{"compound": "Sn2O(SO4)", "space_group": "P-421c", "system": "La on Sn's site, site 8e at 0.01 0.16 0.13", "method": "r2SCAN with HSE06 band edges", "remark": "further charges may be stable", "unpaired electrons (charge +1)": 0.00, "unpaired electrons (charge 0)": 1}
{"compound": "orthorhombic Ba₂P₂O₇", "system": "(101) slab, top layer Ba, then BaO₂ and PO₃, from the bulk band edges", "method": "HSE06", "electron affinity [eV]": -1.8}
{"compound": "hexagonal Sc₂O₂S", "space_group": "#194", "system": "point defect N_{O}", "method": "HSE06", "remark": "further charges may be stable", "transition level above valence band (0/-1) [eV]": 0.31, "transition level below conduction band (0/-1) [eV]": 2.88}
{"compound": "Na₂MgSi₅O₁₂ pyroxene", "system": "point defect V_{Na}, site 2e at 0 0.05 0.25, in the growth that favours it most", "method": "r2SCAN with HSE06 band edges", "remark": "further charges may be stable", "formation energy with Fermi level at valence band top (charge 0) [eV]": 1.82, "formation energy with Fermi level at valence band top (charge -1) [eV]": 3.62}
{"compound": "Ba5 Sn1 Te6", "space_group": "No. 12", "system": "Dy incorporated on the Sn sublattice, in the growth that favours it most", "method": "r2SCAN+rVV10 with HSE06 band edges", "formation energy with Fermi level at valence band top (charge +1) [eV]": -1.20, "formation energy with Fermi level at valence band top (charge 0) [eV]": 1.09}
{"compound": "Zr3O", "space_group": "P6322", "system": "(0001) surface, ending in 3 Zr over O", "method": "r2SCAN", "work function [eV]": 4.3}
{"compound": "tetragonal YSi₂", "system": "dilute Nb impurity", "method": "r2SCAN", "remark": "it replaces Si; with a chemical potential of 0.0 eV for the replaced atom", "heat of solution from its element [eV]": 1.05}
{"compound": "triclinic Sb₈Se₃S₉", "space_group": "#2", "method": "r2SCAN+rVV10", "energy of formation [eV per atom]": -0.3}